First-principles data

When BCTi2 (C2/m) is calculated with LDA, the formation energy is -0.9 eV per atom.

When B3NaSi (R-3m) is calculated with r2SCAN, the formation energy is -0.2 eV per atom.

When As6CoO24Zr4 (P-1) is calculated with r2SCAN+U, the formation energy is -2.3 eV per atom.

When Ga2Mo3O12 (P21/c) is calculated with r2SCAN+U, the formation energy is -2.0 eV per atom.